DFT results

At the DFT-HSE06 level, O₆Pb₂PrSb (R3̄) shows a formation energy from the elements of -1.78 eV atom⁻¹.
At the DFT-r2SCAN level, Ca7Pt24SnO48 (Cmmm) shows a formation energy from the elements of -1.18 eV atom⁻¹.
According to r²SCAN+rVV10, AuIn₂Mg₄ (I4/mmm) has a formation energy from the elements of -0.27 eV atom⁻¹.
At the DFT-r2SCAN level, Cs3Eu4AgMo8O32 (C2) shows a formation energy from the elements of -2.40 eV atom⁻¹.
At the r²SCAN+rVV10 level, GaLaSn (Cmcm) (no spin) shows a formation energy from the elements of -0.55 eV atom⁻¹.
At the DFT-r2SCAN level, LaAu4In2 (I4/mmm) shows a formation energy from the elements of -0.57 eV atom⁻¹.
According to DFT-PBEsol, Li2BaAu3 (Cmcm) has a formation energy from the elements of -0.55 eV atom⁻¹.
At the r²SCAN+rVV10 level, NaTe (Pbcn) shows a formation energy from the elements of -0.85 eV atom⁻¹. When NaTe (phase not stated) is measured, the formation enthalpy is -41.4 kcal/mol, or -0.898 eV/atom (298 K).